Calculated properties

crystal, symmetry, case, functional, remark, result
GaSbN2, P3m1, at the lattice parameters of GaAlN2, DFT (PBEsol), -, ⟨dNN⟩ 1.874 angstrom; mean distance d_avg of the 4 nearest atoms from the Sb site 2.086 angstrom
Sr2TiTaO6, P4/mmm, "(001) in-plane biaxial strain of +1.5%, no out-of-plane cell relaxation", DFT (PBEsol), -, ⟨dNN⟩ 2.142 angstrom; minimum first-shell distance around O 1.984 angstrom; distance from O to its farthest first-shell neighbor 2.013 angstrom
2H-Si0.5Ge0.5, -, "[1-100] axis strained by -2.25%, remaining dimensions unchanged", DFT (PBEsol), -, ⟨dNN⟩ 2.364 angstrom; minimum first-shell distance around Si 2.364 angstrom; distance from Si to its farthest first-shell neighbor 2.399 angstrom
Y5Ga2N7, R3m, at the lattice parameters of In5Ga2N7, DFT (PBEsol), -, ⟨dNN⟩ 2.048 angstrom; mean distance d_avg of the 4 nearest atoms from the Y site 2.149 angstrom
B20 RuSi, -, "(001) in-plane biaxial strain of +3.6%, no out-of-plane cell relaxation", DFT (PBEsol), -, ⟨dNN⟩ 2.410 angstrom; minimum first-shell distance around Ru 2.410 angstrom; distance from Ru to its farthest first-shell neighbor 2.956 angstrom
ordered Sn0.5Ge0.1Si0.4, Imm2, "(001) in-plane biaxial strain of -3%, no out-of-plane cell relaxation", DFT-LDA, -, ⟨dNN⟩ 2.474 angstrom; minimum first-shell distance around Sn 2.523 angstrom; distance from Sn to its farthest first-shell neighbor 2.733 angstrom
Ge3Si, C2/m, "+3% uniaxial strain along [001], other dimensions held", DFT-LDA, -, ⟨dNN⟩ 2.415 angstrom; minimum first-shell distance around Si 2.386 angstrom; distance from Si to its farthest first-shell neighbor 2.444 angstrom
PtSSe, Cm, on the lattice of SnSSe, rVV10, -, ⟨dNN⟩ 2.516 angstrom; mean distance d_avg of the 6 nearest atoms from the Pt site 2.538 angstrom
matlockite (PbFCl), P4/nmm, "(001) in-plane biaxial strain of +3%, no out-of-plane cell relaxation", DFT (PBE), -, ⟨dNN⟩ 2.801 angstrom; minimum first-shell distance around F 2.600 angstrom; distance from F to its farthest first-shell neighbor 2.600 angstrom
YbMg2Sb2, P-3m1, "(0001) in-plane biaxial strain of +1.5%, no out-of-plane cell relaxation", DFT (PBEsol), -, ⟨dNN⟩ 2.943 angstrom; minimum first-shell distance around Mg 2.870 angstrom; distance from Mg to its farthest first-shell neighbor 2.926 angstrom
PtSi, P4/nmm, -, DFT (PBE), doubtful, ⟨dNN⟩ 2.434 angstrom; lattice parameter a 3.449 angstrom
SiO2, I4/mmm, "[100] axis strained by -3%, remaining dimensions unchanged", r2SCAN meta-GGA, -, ⟨dNN⟩ 1.596 angstrom; minimum first-shell distance around Si 1.593 angstrom; distance from Si to its farthest first-shell neighbor 1.603 angstrom
W3Ru8Al, R3m, at the lattice parameters of Nb3Ru8Al, DFT (PBEsol), -, ⟨dNN⟩ 2.618 angstrom; mean distance d_avg of the 16 nearest atoms from the W site 2.981 angstrom
Zr2NiP, P21/m, "+2.4% biaxial strain in the (001) plane, other dimensions held", DFT (PBE), -, ⟨dNN⟩ 2.540 angstrom; minimum first-shell distance around Zr 2.701 angstrom; distance from Zr to its farthest first-shell neighbor 2.888 angstrom
Hf2ZrSnS8, -, atomically thin sheet, DFT (PBEsol), -, ⟨dNN⟩ 2.528 angstrom; thickness between the outermost atoms 3.152 angstrom; lattice parameter a 3.613 angstrom; b-axis lattice constant 12.59 angstrom; mean distance d_avg of the 6 nearest atoms from the Zr site 2.547 angstrom
TaSSe, R3m, -, r²SCAN+D3(BJ), -, ⟨dNN⟩ 2.507 angstrom; mean distance d_avg of the 6 nearest atoms from the Ta site 2.529 angstrom
GaSb, -, atomically thin sheet, DFT (PBE), -, ⟨dNN⟩ 2.792 angstrom; thickness between the outermost atoms 3.599 angstrom; lattice parameter a 4.269 angstrom; mean distance d_avg of the 8 nearest atoms from the Ga site 2.905 angstrom
ordered SnS1.75Te0.25, R3m, "(0001) in-plane biaxial strain of +2%, no out-of-plane cell relaxation", DFT (PBEsol), -, ⟨dNN⟩ 2.610 angstrom; minimum first-shell distance around Sn 2.580 angstrom; distance from Sn to its farthest first-shell neighbor 2.891 angstrom
CaZrSb2, R-3m, on the lattice of CaZrBi2, DFT (PBE), -, ⟨dNN⟩ 3.063 angstrom; mean distance d_avg of the 6 nearest atoms from the Sb site 3.124 angstrom
NaH, Fm-3m, "-2.25% biaxial strain in the (001) plane, other dimensions held", DFT (PBEsol), -, ⟨dNN⟩ 2.343 angstrom; minimum first-shell distance around Na 2.343 angstrom; distance from Na to its farthest first-shell neighbor 2.397 angstrom
TiVSi4, Amm2, "+3% uniaxial strain along [001], other dimensions held", DFT (PBE), -, ⟨dNN⟩ 2.496 angstrom; minimum first-shell distance around Si 2.409 angstrom; distance from Si to its farthest first-shell neighbor 3.112 angstrom
2H-Ge, -, [11-20]–[0001] shear strain: +3.6%, DFT (PBE), -, ⟨dNN⟩ 2.483 angstrom; minimum first-shell distance around Ge 2.483 angstrom; distance from Ge to its farthest first-shell neighbor 2.508 angstrom
BaAl2HfO6, P4/mmm, on the lattice of PbAl2HfO6, DFT (PBE), -, ⟨dNN⟩ 1.994 angstrom; mean distance d_avg of the 12 nearest atoms from the Ba site 2.784 angstrom
TaMoS2Se2, P3m1, "(0001) in-plane biaxial strain of -2.25%, no out-of-plane cell relaxation", PBE+D3(BJ), -, ⟨dNN⟩ 2.460 angstrom; minimum first-shell distance around Ta 2.433 angstrom; distance from Ta to its farthest first-shell neighbor 2.569 angstrom
BaSrMn2O6, P63/mmc, "(0001) in-plane biaxial strain of +3%, no out-of-plane cell relaxation", DFT (PBEsol), not the ground state, ⟨dNN⟩ 2.104 angstrom; minimum first-shell distance around O 1.911 angstrom; distance from O to its farthest first-shell neighbor 1.938 angstrom
Ga3N2As, Imm2, [100]–[010] shear strain: +2.25%, DFT (PBE), -, ⟨dNN⟩ 2.061 angstrom; minimum first-shell distance around As 2.380 angstrom; distance from As to its farthest first-shell neighbor 2.430 angstrom
TiAl3, I4/mmm, at the lattice parameters of HfAl3, r2SCAN meta-GGA, -, ⟨dNN⟩ 2.810 angstrom; mean distance d_avg of the 12 nearest atoms from the Ti site 2.880 angstrom
Ba2HgCuO4, P4/mmm, "(100) in-plane biaxial strain of +2.4%, no out-of-plane cell relaxation", DFT (PBEsol), -, ⟨dNN⟩ 2.163 angstrom; minimum first-shell distance around Hg 2.002 angstrom; distance from Hg to its farthest first-shell neighbor 2.002 angstrom
InGaAsSb, P3m1, on the lattice of InGaPSb, DFT (PBEsol), -, ⟨dNN⟩ 2.548 angstrom; mean distance d_avg of the 4 nearest atoms from the As site 2.548 angstrom
GaAl3Sb2As2, Pm, "[010] axis strained by +2%, remaining dimensions unchanged", r2SCAN meta-GGA, -, ⟨dNN⟩ 2.534 angstrom; minimum first-shell distance around As 2.473 angstrom; distance from As to its farthest first-shell neighbor 2.535 angstrom
HfVSiGe, Pmm2, "+3.6% biaxial strain in the (001) plane, other dimensions held", DFT (PBEsol), -, ⟨dNN⟩ 2.683 angstrom; minimum first-shell distance around Hf 2.906 angstrom; distance from Hf to its farthest first-shell neighbor 3.068 angstrom
TiCl4, P2/c, "(001) in-plane biaxial strain of -2.4%, no out-of-plane cell relaxation", PBE+D3(BJ), -, ⟨dNN⟩ 2.253 angstrom; minimum first-shell distance around Cl 2.185 angstrom; distance from Cl to its farthest first-shell neighbor 2.558 angstrom